{"formula": "H-terminated Si(111) with one H per top-layer Si atom", "case": "etch step (*Si)SiH2(OH) → *Si(OH) + SiH2(g) (SiH2 leaving), lateral cell area of 1.15 nm²", "xc": "ωB97M-V//r2SCAN+rVV10 with a CCSD(T) cluster correction", "remark": "r2SCAN+rVV10 missed its lab check on barriers; a structure isn't fully relaxed; the products lie above the transition state; the saddle covers only part of the step", "overall barrier including desorption (largest rise from any state to a later one) [eV]": 2.87}
{"formula": "the reaction Rh(acac)(CO)2* → Rh(acac)(CO)* + CO* on Si-terminated MnP-type RhSi(011) (axes b < a < c)", "case": "acac: acetylacetonate", "xc": "rev-vdW-DF2", "remark": "this method puts whole depositions too far uphill", "energy of reaction with all species adsorbed separately [eV]": -0.27}